DFT results

1. AgPtF6 (P-1): r²SCAN shear modulus 13.0 GPa, Young's modulus 34.7 GPa, Poisson ratio 0.33, density 6.35 g/cm³, hydrostatic bulk modulus 34.0 GPa, universal anisotropy index 2.6
2. Ca2MgAsN (P4/mmm): r²SCAN shear modulus 62.3 GPa, Young's modulus 146 GPa, Poisson ratio 0.17, density 3.35 g/cm³, hydrostatic bulk modulus 73.6 GPa, universal anisotropy index 0.11